At the r²SCAN level, intermetallic Hf3Zr3VBi2 (space group P-62m) shows a formation energy of -0.3 eV atom⁻¹.